Calculated properties

PBE0-D3(BJ)//ωB97X-D3(BJ) run on the product complex of the gas-phase ligand exchange IrF6 + Zn(C2H5)2 → Ir(C2H5)F5 + Zn(C2H5)F, quartet (remark: not checked against measurements; strong spin-orbit coupling is left out) finished: enthalpy at 298 K relative to the separated reactants = -340.1 kJ/mol
HSE06 (relaxed in HSE06) run on H at an interstitial site in low-density amorphous InGaZnO4, ρ = 4.75 g cm⁻³, Δμ = 0 relative to ½H2, EF = CBM, sample 7 with 168 atoms (remark: a learned potential made the glass; not checked against measurements) finished: formation energy at the most stable site (charge +1) = -1.01 eV, formation energy at the most stable site (charge -1, counting only the hydride at -1) = 0.20 eV
r2SCAN+rVV10 run on methylated amorphous SiO2 with 2.8 × 10¹⁴ Si-CH3/cm² and 1.4 × 10¹⁴ OH/cm² (SiOCH model), reaction iPrOH → OiPr* + H* (by O-H scission, opening one of the surface's Si-O bonds; iPrOH = isopropanol), slab cell with a surface area of 1.45 nm² (remark: not checked against measurements; one patch of a glass that a learned potential made; the slab may have a lower form) finished: reaction energy (from the separated reactants to the adsorbed products) = -0.15 eV
r2SCAN+rVV10//rev-vdW-DF2 run on SiClCH3(ads) → SiCH3(ads) + Cl(ads) on the Co(0001) surface (remark: not checked against measurements) finished: reaction energy (each species adsorbed separately) = -0.54 eV
r2SCAN+rVV10 run on unsupported 6-cation-layer (001) slab cleaved from ferroelectric o-Hf0.5Zr0.5O2 (Pca21), P ∥ c, alternating Hf/Zr planes, 1 × (OH⁻ on the P+ face, H⁺ on the P− face) adsorbed per 26 Å² (remark: not checked against measurements) finished: mean bond length of O bound to 2 cations (at the polarization's negative face) = 2.01 Å, mean Bader charge of O bound to 2 cations (at the polarization's negative face) = -1.24 e, mean bond length of O bound to 3 cations (at the polarization's negative face) = 2.17 Å, mean Bader charge of O bound to 3 cations (at the polarization's negative face) = -1.35 e, mean bond length of OH bound to 2 cations (at the polarization's negative face) = 2.18 Å, mean Bader charge of OH bound to 2 cations (at the polarization's negative face) = -0.68 e
transition-state theory on HSE06-D3(BJ)//r2SCAN+rVV10 run on m-ZrO2(-111) hydroxylated with 4.5 bridging OH nm⁻², reaction O-H* + MoCl5 → O-MoCl4* + HCl at a full inhibitor layer of aniline (bound by aniline + OH* → C6H6N* + H2O; 2.3 per nm²), less one molecule per cell,, lateral cell area 1.33 nm², under 10 Pa of gas (remark: not checked against measurements; with estimated vibrations) finished: Arrhenius activation energy of desorption of the gaseous product (400 °C) = 0.44 eV, log10 of the rate constant of desorption of the gaseous product in s⁻¹ (400 °C) = 12.2
rev-vdW-DF2//r2SCAN+rVV10 run on HfCl4 adsorbed on fluorinated monoclinic HfO2(-111), with 18.3 F per nm², coverage 0.76 per nm², intact (remark: not checked against measurements; partly dissociated, with a bond stretched by over 18%; the surface is metastable, as it has a lower form; a bond of the surface opens) finished: adsorption energy (negative if bound) = -0.61 eV
B2GP-PLYP-D3(BJ)//ωB97X-D3(BJ) run on gas-phase electron-impact dissociative ionization e + CFCl2 → CCl2⁺ + F + 2e (remark: not checked against measurements) finished: thermochemical threshold energy at 0 K = 13.21 eV
r²SCAN run on silver atom replacing ruthenium at the Σ3 [1-10](112) symmetric tilt grain boundary in RuAl of CsCl type, 1 solute atom per 0.87 nm² (remark: not checked against measurements; the host has moments that may be an artifact) finished: segregation energy from a substitutional site in bulk RuAl (negative if bound) (most stable site) = -0.01 eV
ωB97M-V/SMD//B3LYP-D4 with 12 explicit outer waters run on Zn(C6H4NO2)(H2O)4⁺ (aq), octahedral, singlet, ligand bound by 1 carboxyl O and 1 ring N; ligand, in any protonation state: picolinate finished: total intrinsic atomic orbital charge on the outer waters = 0.28 e
LAK ΔSCF on r2SCAN geometries run on amorphous InGaZnO_x (In/Ga/Zn molar ratio 4/2/3), O atom (neighbours Zn at 2.09 Å (which has 3 O), In at 2.12 Å (5 O), In at 2.15 Å (6 O), In at 2.20 Å (6 O); 2.58 Å from the defect) at an O vacancy holding one H (charge +1; as H on metal; the missing O was bonded to 1 In, 1 Ga and 2 Zn; nearest metals Zn at 1.8 Å, Zn at 2.1 Å, In at 2.5 Å, Ga at 2.9 Å and Zn at 3.4 Å) (remark: not checked against measurements; a learned potential made the glass; without the cell's charged background, about 0.2 eV higher per unit of positive charge) finished: core-level O 1s binding-energy shift (relative to its element's mean in the defect-free film) = 0.12 eV
r2SCAN+SOC run on Na3Pt4Ge4 (I-43m, No. 217), after r2SCAN structural relaxation finished: product ρλ of resistivity and mean free path (constant mean free path) = 27.0 ×10⁻¹⁶ Ω m²
ωB97M-V/SMD//B3LYP-D4 with no outer waters run on the aqueous conversion of [Sb(H2PO4)(OH)2(H2O)2] (roughly square pyramidal, singlet, ligand bound by 1 phosphoryl O, protonated at phosphoryl O ×2) to [Sb(H2PO4)(OH)2] (trigonal pyramidal, singlet, ligand bound by 1 phosphoryl O, protonated at phosphoryl O ×2), balanced by liquid water; ligand, in any protonation state: phosphate (remark: not checked against measurements) finished: standard Gibbs energy change at 25 °C = -6.4 kJ/mol
RPBE on r2SCAN+rVV10 geometries run on one Zr atom on a free-standing pristine WS2 monolayer with the trigonal prismatic 1H structure (remark: the same calculation in r2SCAN+rVV10 missed its lab check) finished: binding energy (at its deepest site, against the free atom, positive if bound) = 1.76 eV, energy relative to the free atom (at the transition state for passing through) = 2.16 eV
r²SCAN run on O-site F dopant in amorphous InGaZnO (In/Ga/Zn = 5/1/6), O site, original bond lengths In–O 2.03 Å, Zn–O 2.05 Å, In–O 2.09 Å, Zn–O 2.44 Å, EF at the CBM, referenced to ½F2 and ½O2 (remark: a learned potential made the glass; not checked against measurements; one site in one model; in a larger cell the conduction band may take its electrons) finished: formation energy (charge -1) = 0.43 eV
transition-state theory on rev-vdW-DF2//r2SCAN+rVV10 run on bare W(110), reaction C6H9* + H2 → hexyne + H* at a full inhibitor layer of 3-hexyne (bound by hexyne → C6H9* + ½ H2; 3.4 per nm²), 1.48 nm² cell, gas at 10 Pa (remark: r2SCAN+rVV10 missed its lab check on layers' densities and losses) finished: Arrhenius activation energy of desorption of the gaseous product (250 °C) = 3.69 eV, log10 of the rate constant of desorption of the gaseous product in s⁻¹ (250 °C) = -14.9
HSE06 on r2SCAN+rVV10 geometries run on t-phase HfO2 (space group P42/nmc) with 3.12 cation% Ti, zero external stress, random alloy modelled by one Hf31TiO64 SQS (remark: not checked against measurements) finished: highest filled level relative to the polar Pca21 phase's (aligned at the anions) = -0.16 eV, lowest empty level relative to the polar Pca21 phase's (aligned at the anions) = 0.39 eV
a collision-limit estimate on r2SCAN-D4//PBE0-D3(BJ) run on gas-phase reaction Si(NMe2)2(OiPr)2 → Si(NMe2)2(OiPr) + OiPr (remark: not checked against measurements) finished: log10 of an upper bound on the high-pressure rate constant in s⁻¹ (200 °C) = -32.4, log10 of an upper bound on the high-pressure rate constant in s⁻¹ (300 °C) = -23.0, log10 of an upper bound on the high-pressure rate constant in s⁻¹ (400 °C) = -16.4
B2GP-PLYP-D3(BJ)//ωB97X-D3(BJ) run on gas-phase dissociative ionization e⁻ + HfMe4 → HfMe3 + CH3⁺ + 2 e⁻ (remark: not checked against measurements) finished: thermochemical threshold energy at 0 K = 13.27 eV
transition-state theory on optB88-vdW//r2SCAN+rVV10 run on bare Cu(111), reaction HfCl4 → HfCl3* + Cl* at a full inhibitor layer of butanethiol (bound by BuSH → C4H9S* + ½ H2; 6.1 per nm²), 1.48 nm² cell, gas at 10 Pa (remark: not checked against measurements; a higher saddle may lie on the way; a product has no bond to the surface, and might desorb; an inhibitor lifts off the surface, over an unknown barrier; includes a rearrangement of the surface; the inhibitors move aside, over an unknown barrier; with estimated vibrations) finished: log10 of the reverse rate constant in s⁻¹ (250 °C) = -3.6
ωB97M-V with measured sublimation enthalpies run on reaction MoCl4(g) + CH3OH(g) → Mo(s) + CO(g) + 4 HCl(g) (remark: this method missed its lab check) finished: reaction enthalpy at 298 K = 0.45 eV
r2SCAN+rVV10 run on polar orthorhombic (Pca21) Hf0.5Zr0.5O2 with Ca on 3.12% of the cation sites, compensating vacancies on 1.56% of the O sites and uncompensated vacancies on 3.12% of the O sites, stress-free, one quasi-random Zr16Hf15CaO61 cell finished: mean Born effective charge of Ca = 2.55 e, mean Born effective charge of Hf = 5.27 e, mean Born effective charge of Zr = 5.08 e, mean Born effective charge of O = -2.67 e
B2GP-PLYP-D3(BJ)//ωB97X-D3(BJ) run on gas-phase dissociative ionization e⁻ + InMe2Cl → InMe2⁺ + Cl + 2 e⁻ (remark: not checked against measurements) finished: thermochemical threshold energy at 0 K = 10.08 eV
PBE0-D3(BJ)//ωB97X-D3(BJ) run on dissociative attachment process e + RuOBr3 → O⁻ + RuBr3 in the gas phase (remark: not checked against measurements) finished: thermochemical threshold energy at 0 K = 2.72 eV
ωB97M-V//r2SCAN+rVV10 run on amorphous TiO2 film surface with an areal OH density of 4.1/nm², reaction O-H* + MoO2Cl2 → O-MoOCl2(OH)*, slab cell with a surface area of 1.46 nm² (remark: not checked against measurements; one patch of a glass that a learned potential made) finished: reaction energy (from the separated reactants to the adsorbed products) = -1.10 eV
r2SCAN-D4/SMD//B3LYP-D4 run on aqueous cleavage of the Sn-O bond of Sn(OH)3-OZn(OH)(H2O)2 (a cluster model of an oxide of In, Ga, Zn or Sn, such as IGZO or ITO) by HF, pathway with the entering group first bound to the metal, at 1 M etchant with 3 more explicit waters (remark: this method missed its lab check; includes the metal's uptake of water; the metal may hold too few waters; forms with a further bridge, which can be much lower, were left out) finished: Gibbs energy of the product complex relative to the separated reactants (25 °C) = -96.8 kJ/mol
PBEsol ΔSCF on HSE06 geometries run on SiO2 on (001) silicon, Si atom (bonded to 3 O at 1.61 to 1.63 Å and 1 S at 2.12 Å; bonded to the added S; 3.2 Å into the amorphous SiO2 from the interface) at a Si dangling bond (backed by three O) with added SH (charge 0; 3.3 Å into the amorphous SiO2 from the interface) in a stack (remark: atoms' shifts narrowly missed their lab check; one small model of the interface; the frozen core made Si's shifts 12% too large in test molecules) finished: core-level Si 2p binding-energy shift (relative to the same atom without the defect) = 0.40 eV, initial-state part of the Si 2p shift (relative to the same atom without the defect) = 0.67 eV, final-state (screening) part of the Si 2p shift (relative to the same atom without the defect) = -0.27 eV
r2SCAN + transition-state theory with a kT/h prefactor run on an N vacancy near the interface of Al2SiO5 on GaN(0001), 1.5 Å into the GaN from interface 1, the Ga face, (0001), of GaN against Al2SiO5, total charge +1, reaction: the N vacancy + H2 → 2 H on its cations (remark: one path at one site in one model; not checked against measurements) finished: log10 of the zero-point-corrected forward rate per second (at 125 °C) = 10.8, log10 of the zero-point-corrected forward rate per second (at 400 °C) = 11.9, log10 of the zero-point-corrected reverse rate per second (at 125 °C) = -6.8, log10 of the zero-point-corrected reverse rate per second (at 400 °C) = 1.5
r²SCAN run on amorphous InGaZnO_x (In/Ga/Zn molar ratio 1/3/2), O atom (neighbours Ga at 1.89 Å (which has 5 O), Zn at 1.97 Å (4 O), In at 2.02 Å (4 O); 3.06 Å from the defect) at an O vacancy holding two H (charge 0; as two H on metals; the missing O was bonded to 2 In, 1 Ga and 1 Zn; nearest metals In at 1.6 Å, Ga at 1.8 Å, Zn at 2.7 Å, In at 3.3 Å and Ga at 3.8 Å) (remark: such values missed their lab check; a learned potential made the glass; the structure isn't a minimum in HSE06; includes a lasting rearrangement of the glass) finished: quadrupole coupling C_Q of ¹⁷O = 4.74 MHz, field-gradient asymmetry η = 0.29
r²SCAN run on S substituting for Al at the coincidence interface of Al-terminated θ-CuAl2(001) with O-terminated α-quartz SiO2(0001), on the most open Al position, 1 solute per 1.08 nm², 3:5 surface-cell ratio, 15° in-plane rotation, SiO2 under 3.5% and -0.4% strain (remark: not checked against measurements; an idealized interface, with no sites tried inside the SiO2; the partner has distorted; the solute relaxes over 1 Å off that site) finished: segregation energy from a substitutional site in bulk CuAl2 (negative if bound) = -0.55 eV
r2SCAN+rVV10 run on polar Pca2₁ phase of ZrO2 with 6.25 cat.% In and compensating vacancies on 1.56% of O sites, (001) epitaxial film, 0% biaxial strain, alloy modeled by one Zr30In2O63 SQS (remark: not checked against measurements) finished: lattice constant a = 5.269 Å, lattice constant b = 5.069 Å, lattice constant c = 5.100 Å
scalar-relativistic Hartree-Fock run on an isolated pair of neutral Ne and Cl atoms, lowest electronic state found, spin-unrestricted (remark: unlike r2SCAN's) finished: net number of unpaired spins (0.125 Å apart) = 1, net number of unpaired spins (0.15 Å apart) = 1, net number of unpaired spins (0.2 Å apart) = 1, net number of unpaired spins (0.35 Å apart) = 3, net number of unpaired spins (0.4 Å apart) = 3